Computed values

a free-standing (-111) film of 8 cation layers cut from monoclinic (P21/c) ZrO2 (bare) was studied in r²SCAN+rVV10 (remark: not checked against measurements), where its mean metal–ligand bond distance ⟨d⟩ in metal layer 1 numbered from the surface and averaged over the two faces equals 2.123 angstrom, its mean metal–ligand bond distance ⟨d⟩ in metal layer 2 numbered from the surface and averaged over the two faces equals 2.143 angstrom, its mean metal–ligand bond distance ⟨d⟩ in metal layer 3 numbered from the surface and averaged over the two faces equals 2.143 angstrom and its mean metal–ligand bond distance ⟨d⟩ in metal layer 4 numbered from the surface and averaged over the two faces equals 2.143 angstrom. a free-standing HfO2 slab (parent phase: monoclinic P21/c, orientation: (-101), cation layers: 8) (adsorbate density 1 H2O/35 Å² on each face) was studied in r²SCAN+rVV10 (remark: not checked against measurements), where its mean metal–ligand bond distance ⟨d⟩ in metal layer 1 numbered from the surface and averaged over the two faces equals 2.084 angstrom, its mean metal–ligand bond distance ⟨d⟩ in metal layer 2 numbered from the surface and averaged over the two faces equals 2.125 angstrom, its mean metal–ligand bond distance ⟨d⟩ in metal layer 3 numbered from the surface and averaged over the two faces equals 2.126 angstrom and its mean metal–ligand bond distance ⟨d⟩ in metal layer 4 numbered from the surface and averaged over the two faces equals 2.125 angstrom. Within r²SCAN+rVV10, a free-standing Hf0.5Zr0.5O2 slab (parent phase: monoclinic P21/c, orientation: (111), cation layers: 3) (bare, with alternating planes of hafnium and zirconium) (remark: not checked against measurements) is found to have a mean metal–ligand bond distance ⟨d⟩ in metal layer 1 numbered from the surface and averaged over the two faces of 2.106 angstrom and a mean metal–ligand bond distance ⟨d⟩ in metal layer 2 numbered from the surface and averaged over the two faces of 2.128 angstrom.